gaseous Zr(SH)2, name: bis(sulfanyl)zirconium
functional: ωB97M-V without VV10//ωB97X-D3(BJ)
remark: a ground state's spin is unsure
permanent dipole moment: 3.10 D

an isolated pair of neutral Be and V atoms, lowest electronic state found, positive if the V end is positive
functional: scalar-relativistic r2SCAN
electric dipole moment at an internuclear distance of 0.07 Å: 1.45 D
electric dipole moment at an internuclear distance of 0.1 Å: 1.42 D
electric dipole moment at an internuclear distance of 0.125 Å: 1.27 D
electric dipole moment at an internuclear distance of 0.15 Å: 1.12 D
electric dipole moment at an internuclear distance of 0.2 Å: 1.75 D
electric dipole moment at an internuclear distance of 0.25 Å: 2.21 D